{"formula": "K2Bi2SnSe6", "sg": "P-31m", "xc": "r2SCAN+rVV10", "n-type DOS effective mass [m0]": 1.7, "N_c at 300 K [cm^-3]": 5.7e+19, "energy of the next conduction band above the lowest one [eV]": 1.49, "effective mass of holes [m0]": 0.70, "m_h* (DOS) [m0]": 4.7, "valence-band effective DOS at 300 K [cm^-3]": 2.5e+20}